compound; symmetry; system; theory; result
wurtz-stannite Cu2CdSiSe4; -; [100]–[001] shear strain: +6.75%; PBEsol; calculated smallest valence-to-conduction band gap at the same k-point 0.327 eV
Hf4Nb3; No. 139; -; r²SCAN; mean atomic volume 20.4 Å³/atom
SrMg5P4; P-3m1; -; HLE17; direction-averaged hole mass mh (harmonic mean) 0.418 m0
yttrium disilicide; No. 191; [0001]–[1-100] shear strain: +3.6%; MN15-L; "electronic density of states near the Fermi level (within about 0.2 eV) 0.575 states/eV per atom; average electron speed at the Fermi level 7.044 10⁵ m/s"
Mo3S4SeTe; No. 8; -; LDA; E_form -0.88 eV per atom
ordered Cs0.4Li0.6I; No. 12; external pressure of 4 GPa; N12-SX; calculated smallest valence-to-conduction band gap at the same k-point 4.897 eV
BaPt2As; I-42d; at 0.5 GPa; LDA; mean atomic volume 26.3 Å³/atom
V2Ta3; No. 166; -; LDA+SOC; calculated band gap 0.00 eV